{"compound": "FeBi2", "space_group": "Pnnm", "method": "BLYP", "remark": "doubtful: it includes the strain energy of another functional's geometry", "E_f [eV atom⁻¹]": 0.32}
{"compound": "tetragonal Ca₂N₂Ni", "space_group": "I4/mmm, No. 139", "method": "DFT-HSE06", "maximum local spin moment [Bohr magnetons]": 1.319}
{"compound": "Sc2SnSe", "space_group": "R-3m", "system": "on the lattice of Sc2GeSe", "method": "DFT-HSE06", "density of states within about 0.2 eV of the Fermi energy [states/eV per atom]": 0.273, "⟨vF⟩ [10⁵ m/s]": 5.710}
{"compound": "Hf3InN", "space_group": "Pmmm", "method": "DFT-r2SCAN", "E_f [eV atom⁻¹]": -0.86}
{"compound": "orthorhombic Cd₂Mg₂S₃Te", "space_group": "Cmmm, No. 65", "method": "DFT-PBEsol", "E_f [eV atom⁻¹]": -0.83}
{"compound": "ScLiSTe", "space_group": "R-3m", "method": "DFT (LDA)", "E_f [eV atom⁻¹]": -1.45}
{"compound": "NbAl2Mn3", "space_group": "P4/mmm", "method": "rMS-RPBEl", "remark": "doubtful", "atomic volume [A^3/atom]": 13.9}
{"compound": "monoclinic GaInN₄Sc₂", "space_group": "Pm, No. 6", "method": "DFT-r2SCAN", "lowest q = 0 optical phonon frequency ν_opt (minus sign if imaginary) [1/cm]": 107.5}
{"compound": "monoclinic MgO₃Sn", "space_group": "P2₁/m, No. 11", "method": "SevenNet-0+D3(BJ) (machine-learned potential)", "remark": "without LO-TO splitting", "highest phonon wavenumber at q = 0 (without LO–TO splitting) [1/cm]": 716}
{"compound": "orthorhombic CGe₃Si₄", "space_group": "Amm2, No. 38", "method": "mBEEF", "density of states within about 0.4 eV of the Fermi energy [states/eV per atom]": 0.067}
{"compound": "RuCoAl", "space_group": "Cmcm", "system": "-1.6% biaxial strain in the (001) plane", "method": "PET-OMat-S (machine-learned potential)", "remark": "without LO-TO splitting", "highest phonon wavenumber at q = 0 (without LO–TO splitting) [1/cm]": 392}
{"compound": "V4GeTe8", "space_group": "F-43m", "method": "SevenNet-l3i5 (machine-learned potential)", "lowest q = 0 optical phonon frequency ν_opt (minus sign if imaginary) [1/cm]": 46.38}
{"compound": "SnPbC2Si8", "space_group": "P1", "method": "SevenNet-l3i5 (machine-learned potential)", "shear modulus (VRH average) [GPa]": 24.77, "E_VRH [GPa]": 67.36, "highest Gamma-point phonon wavenumber of the calculated cell [1/cm]": 779.5, "isotropic Poisson ratio (VRH)": 0.360, "speed of sound (longitudinal, polycrystalline) [km/s]": 5.153, "shear sound speed (polycrystalline) [km/s]": 2.413}
{"compound": "orthorhombic AlCoPtTi", "space_group": "F222, No. 22", "method": "DFT-HSE06", "remark": "doubtful: the average over energy may be far from the value at the Fermi level itself, and can even change the other way", "density of states within about 0.4 eV of the Fermi energy [states/eV per atom]": 0.129}
{"compound": "tetragonal AgGaMn₂Te₄", "space_group": "I4̄2m, No. 121", "system": "lattice parameters set to AgZn₂GaTe₄ values", "method": "PBEsol+DMFT", "largest persistent d-electron local moment in the paramagnet [Bohr magnetons]": 4.773, "highest instantaneous on-site magnetic moment of the d electrons [Bohr magnetons]": 4.797}
{"compound": "hexagonal Cu₂TeY₂", "space_group": "P6̄m2, No. 187", "method": "DFT-PBEsol", "K0 [GPa]": 78}
{"compound": "trigonal HgSe₂Te₂Zn₃", "space_group": "P3m1, No. 156", "method": "SevenNet-0+D3(BJ) (machine-learned potential)", "remark": "without LO-TO splitting", "highest phonon wavenumber at q = 0 (without LO–TO splitting) [1/cm]": 205}
{"compound": "tetragonal AlGa₂InSb₄", "space_group": "I4̄, No. 82", "system": "+3% [110] uniaxial strain, lateral dimensions fixed", "method": "DFT-r2SCAN", "lowest q = 0 optical phonon frequency ν_opt (minus sign if imaginary) [1/cm]": 57.43}
{"compound": "orthorhombic CuO₃Sr₂", "space_group": "Immm, No. 71", "system": "biaxially strained by +2% in the (010) plane, cell otherwise fixed", "method": "rMS-RPBEl", "density of states within about 0.2 eV of the Fermi energy [states/eV per atom]": 0.124, "E(ε) − E(0) [meV/atom]": 6.811, "average of the two in-plane principal stresses (tension taken as positive) [GPa]": 3.842}
{"compound": "triclinic As₃Ba₂Bi₂Sb", "space_group": "P1, No. 1", "method": "TASK", "calculated energy gap [eV]": 0.54}
{"compound": "tetragonal GeMn₂SiY", "space_group": "I4mm, No. 107", "method": "AM05", "density of states within about 0.2 eV of the Fermi energy [states/eV per atom]": 0.575, "spin polarization ratio near the Fermi energy [%]": -16.95, "maximum local spin moment [Bohr magnetons]": 1.827}
{"compound": "Mg2InSbN4", "space_group": "Pmn21", "method": "DFT (LDA)", "remark": "doubtful: it includes the strain energy of another functional's geometry", "E_f [eV atom⁻¹]": -0.48}
{"compound": "monoclinic CsH₂RbS₂", "space_group": "Pm, No. 6", "method": "DFT-HSE06", "remark": "doubtful", "hole effective mass (harmonic mean over directions) [m_e]": 1.187}
{"compound": "Al4NP2As", "space_group": "Pm", "method": "GFN1-xTB (tight binding)", "atomic volume [A^3/atom]": 19.0}
{"compound": "tetragonal P₂ScTi₂Zr", "space_group": "I4mm, No. 107", "method": "DFT-PBEsol", "C33 [GPa]": 298.9, "C44 [GPa]": 96.31, "ħω_p (directional average) [eV]": 3.653, "unscreened plasma energy in the basal plane [eV]": 4.087, "Drude ħω_p (c-axis component) [eV]": 2.572, "direction-averaged ρλ [10⁻¹⁶ Ω m²]": 13.51}
{"compound": "MgCd3S2Se2", "space_group": "R3m", "method": "MACE-MPA-0 (machine-learned potential)", "lowest q = 0 optical phonon frequency ν_opt (minus sign if imaginary) [1/cm]": 26.31}
{"compound": "BeCd3SeTe3", "space_group": "Cm", "method": "DFT-r2SCAN", "mean bond length between the Cd site and its 4 nearest neighbours [angstrom]": 2.778}
{"compound": "tetragonal C₄NbV₄", "space_group": "I4/m, No. 87", "method": "DFT-HSE06", "remark": "without LO-TO splitting", "highest phonon wavenumber at q = 0 (without LO–TO splitting) [1/cm]": 734}
{"compound": "Mg3Cd3Zn4Sn2", "space_group": "I4/mmm", "method": "HISS", "density of states within about 0.4 eV of the Fermi energy [states/eV per atom]": 0.292}
{"compound": "ZrSnPt3Se10", "space_group": "P3m1", "method": "rVV10", "density of states within about 0.4 eV of the Fermi energy [states/eV per atom]": 0.221, "shear modulus (VRH average) [GPa]": 23.95, "E_VRH [GPa]": 61.18, "C11 [GPa]": 128.5, "C12 [GPa]": 41.90, "C13 [GPa]": 25.28}
{"compound": "rhombohedral AlInN₂", "space_group": "R3̄m, No. 166", "system": "biaxially strained by +1.6% in the (112̄0) plane, cell otherwise fixed", "method": "DSH", "calculated smallest direct gap [eV]": 3.143, "measured": "Al0.5In0.5N (alloy, wurtzite, P63mc): optical gap 2.56 eV (film, sputtered on sapphire, degenerate n-type 10^20-10^21 cm-3, Burstein-Moss shifted)"}
{"compound": "tetragonal CaMoO₄", "space_group": "I4₁/amd, No. 141", "method": "DFT-r2SCAN", "shear modulus (VRH average) [GPa]": 29.86, "E_VRH [GPa]": 79.66, "C11 [GPa]": 154.3, "C12 [GPa]": 33.66, "C13 [GPa]": 46.36, "C33 [GPa]": 159.6, "measured": "CaMoO4 (I41/a): shear modulus 40 GPa, Young's modulus 103 GPa"}